Simulation summary

We ran r²SCAN+rVV10 on the reaction OH* + CF3COOH → O2CCF3* + H2O on methyl-functionalized amorphous SiO2 (model of SiOCH) with 2.8 Si-CH3/nm² and 1.4 OH/nm² (1.45 nm² cell) (remark: one patch of a glass that a learned potential made; the slab may have a lower form) and found that its length of the new Si-O bond in the product is 1.68 Å.